Simulation summary

| compound | space group | system | theory | remark | result | lab value |
|---|---|---|---|---|---|---|
| Hf2SnS5Se | P3m1, no. 156 | biaxially strained by +3% in the (0001) plane | TASK | - | calculated smallest direct gap 2.336 eV | - |
| Fe7Ge | Fm-3m | - | SevenNet-l3i5 (machine-learned potential) | without LO-TO splitting | highest zone-center phonon frequency 275 cm-1 | - |
| chalcopyrite AgGaS2 | I-42d, no. 122 | biaxially strained by +1.2% in the (100) plane | DFT-PBEsol | - | calculated smallest direct gap 0.923 eV | unstrained AgGaS2 (chalcopyrite, I-42d): band gap = 2.7 eV (298 K) |
| Cr4Mo3 | C2/m, no. 12 | biaxially strained by +2.25% in the (001) plane | M06-SX | - | density of states within about 0.2 eV of the Fermi level 0.401 states/eV per atom | - |
| ScNi4Zn | F-43m, no. 216 | - | DFT-PBEsol | - | volume 12.3 Å³/atom | - |
| orthorhombic ZnGeN2 | - | - | GLLB-SC | - | mean electron effective mass 0.20 m_e | - |
| Mn4Al | I4/m, no. 87 | - | AM05 | - | density of states within about 0.2 eV of the Fermi level 1.320 states/eV per atom | - |
| V5Te4 | I4/m, no. 87 | pressurized to 1.5 GPa | DFT-HSE06 | doubtful | largest spin moment on one atom 2.532 μB | - |
| Co2Ge3 | C2/c, no. 15 | - | PET-OMat-S (machine-learned potential) | - | shear modulus (Hill average) 56.90 GPa; Young's modulus (Hill average) 146.5 GPa; Poisson's ratio (Hill average) 0.287; longitudinal speed of sound in a polycrystal 5.074 km/s; transverse speed of sound in a polycrystal 2.773 km/s; elastic Debye temperature 372.7 K | - |
| Hf8NiCo3 | P4/mmm, no. 123 | biaxially strained by +2.25% in the (001) plane | PET-OMat-S (machine-learned potential) | - | volume 18.1 Å³/atom | - |
| Ga7AlSe8 | P3m1, no. 156 | - | r2SCAN+D3(BJ) | - | elastic constant C13 9.07 GPa; elastic constant C33 32.86 GPa; elastic constant C44 8.73 GPa; Poisson's ratio (Hill average) 0.241 | - |
| AgFe2SbTe4 | Ama2, no. 40 | - | DFT-PBEsol | not the ground state | net magnetic moment 0.70 μB/atom | - |